Calculated properties

(100) silicon with a 2×1 dimer reconstruction and every dimer atom singly H-terminated, etch step (*Si)2(*SiH)SiH + HCl(g) → (*Si)2SiHCl + *SiH2 (HCl breaking the Si-Si dimer bond; biaxially strained by +2%), 1.23 nm² cell by transition-state theory on RPBE//r2SCAN+rVV10 (remark: r2SCAN+rVV10 missed its lab check on barriers) => decadic logarithm of the barrier-crossing frequency per vacant site in s⁻¹ from the gas at 1 Torr and 25 °C -23.6, decadic logarithm of the barrier-crossing frequency per vacant site in s⁻¹ from the gas at 1 Torr and 250 °C -12.1, decadic logarithm of the barrier-crossing frequency per vacant site in s⁻¹ from the gas at 1 Torr and 600 °C -5.8